Calculated properties

unsupported (111) nanosheet comprising 5 cationic layers of c-HfO2 (Fm-3m), at -1.5% biaxial strain, bare, held to its symmetry | PBEsol on r²SCAN+rVV10 geometries (remark: not checked against measurements; keeps its phase only while its symmetry is held) | surface energy (mean of both faces, relative to the equally strained crystal) 0.90 J/m2 | energy relative to the bulk monoclinic (P21/c) phase without strain 457.2 meV per cation | magnitude of the difference between its faces' vacuum levels 0.00 eV
unsupported (101) nanosheet comprising 5 cationic layers of t-Hf0.5Zr0.5O2 (P42/nmc), indices defined for lattice constants 3.6, 3.6, 5.2 Å, hafnium and zirconium occupying alternate planes, nothing adsorbed | r²SCAN on r²SCAN+rVV10 geometries (remark: not checked against measurements) | surface energy (mean of both faces) 1.28 J/m2 | energy relative to the bulk monoclinic (P21/c) phase 473.2 meV per cation | energy of the crystal that it was cut from relative to the bulk monoclinic (P21/c) phase 114.1 meV per cation | magnitude of the difference between its faces' vacuum levels 0.02 eV
unsupported (112) nanosheet comprising 6 cationic layers of t-ZrO2 (P42/nmc), pristine surface, fixed symmetry, indexed using lattice parameters 3.6, 3.6 and 5.2 Å | r²SCAN on r²SCAN+rVV10 geometries (remark: not checked against measurements; keeps its phase only while its symmetry is held) | surface energy (mean of both faces) 1.69 J/m2 | energy relative to the bulk monoclinic (P21/c) phase 730.8 meV per cation | magnitude of the difference between its faces' vacuum levels 0.00 eV